We ran r²SCAN on YSc2Ga4 (I4/mmm, #139) and found that its per-atom electron population of the occupied Y(4d) states is 2.0, its yttrium 4d band centre (filled states only, Fermi level at zero) is -1.93 eV, its per-atom electron population of the occupied Sc(3d) states is 1.9, its scandium 3d band centre (filled states only, Fermi level at zero) is -1.78 eV, its per-atom electron population of the occupied Ga(4s) states is 1.1 and its gallium 4s band centre (filled states only, Fermi level at zero) is -6.53 eV. We ran r²SCAN on Nb6Ni7 (R-3m) and found that its shortest Ni–Ni bond length is 2.41 Å, its shortest Nb–Nb bond length is 2.60 Å and its shortest Nb–Ni bond length is 2.66 Å. When Sc4FeGe8 (Pmm2, #25) is calculated with r²SCAN, the per-atom electron population of the occupied Ge(4p) states is 2.8 and the germanium 4p band centre (filled states only, Fermi level at zero) is -3.32 eV. When Y2Ni15Ga2 (R-3m, #166) is calculated with r²SCAN, the shortest Ni–Ni bond length is 2.38 Å, the shortest Ni–Ga bond length is 2.51 Å and the shortest Y–Ni bond length is 2.92 Å.